| Crystal | System | Theory | Remark | Result |
|---|---|---|---|---|
| Pca2_1 Hf0.5Zr0.5O2 (100) slab in vacuum (6 cation layers) | polar axis c, Hf and Zr in alternate planes, 1×2 cell, bare, doped with 1 Y for Hf and 1 interstitial H per 51 Å² cell, dopants in the second cation layer at the face with the lower vacuum level before doping | PBEsol on r2SCAN+rVV10 geometries | not checked against measurements; includes a move of the H to the surface | solution energy, taking up bixbyite Y2O3 and H2O and giving off monoclinic HfO2 -0.852 eV per Y; vacuum-level step of the doped film minus that of the undoped film (each as the originally higher-level face minus the other) 1.42 eV |
| freestanding anatase-phase (I41/amd) TiO2 nanosheet with (101) faces and 6 cation layers | 2×1 cell, bare, doped with 2 Y for Ti and 1 O vacancy per 39 Å² cell, dopants in the middle layers | one-shot HSE06 on r2SCAN+rVV10 orbitals and geometries | not checked against measurements | solution energy (taking up bixbyite Y2O3 and giving off rutile TiO2) 1.113 eV per Y |
| unsupported (-111) nanosheet comprising 6 cationic layers of m-HfO2 (P21/c) | 2×1 cell, bare, doped with 2 Y for Hf and 1 O vacancy per 87 Å² cell, dopants in the outermost cation layer | r2SCAN on r2SCAN+rVV10 geometries | not checked against measurements | solution energy relative to bixbyite Y2O3 and monoclinic HfO2 -0.429 eV per Y; Δ(E_vac,near − E_vac,far) on doping (faces near to and far from the dopants) -0.54 eV |